formula  space group  case  functional  change in net magnetic moment per vacancy [μB]
Pb2HfTiO6  I4mm  neutral Pb vacancy  r²SCAN  0.00
K2Ag2GeSe4  Fddd  neutral Ag vacancy  r²SCAN  0.86
GdTiO3  Pnma  neutral O vacancy  r²SCAN  0.00
Zn$_3$Ni$_3$As$_4$O$_{16}$  P2$_1$/c, No. 14  neutral oxygen vacancy  r2SCAN+U  0.00
TiSn4O10  P42/mnm  neutral O vacancy  r²SCAN  0.00
InZnAsTe  Pmm2, No. 25  neutral zinc vacancy  r2SCAN+rVV10  0.00
InLuO$_3$  Ibca, No. 73  neutral lutetium vacancy  r²SCAN  1
InTiZrN  P$\bar{3}$m1, No. 164  neutral nitrogen vacancy  r²SCAN  0.00